Computed values

[HSE] TiGeO4 (No. 119), -2.4% (110) biaxial strain: calculated electronic band gap = 4.08 eV
[WC] NaRbTa2S4 (No. 164): calculated electronic band gap = 0.61 eV
[LMBJ] monoclinic Ga2O3: calculated electronic band gap = 4.84 eV; vs experiment: band gap 4.9 eV (direct)
[HSE] Ni6Ge2Si (No. 174) (remark: doubtful: it relaxed to a cell whose proportions differ from the given one's by over 8%): calculated electronic band gap = 0.00 eV
[r²SCAN] BaCaCdAg (No. 38): calculated electronic band gap = 0.00 eV
[r2SCANh] LiNa2CuO2 (No. 139): calculated electronic band gap = 3.03 eV
[DFT-LDA] Fe3Ga (No. 71), +1% uniaxial deformation along [010]: calculated electronic band gap = 0.00 eV
[r²SCAN] GaAl7N8 (Cmmm), +2% biaxial strain in the (001) plane: calculated electronic band gap = 3.69 eV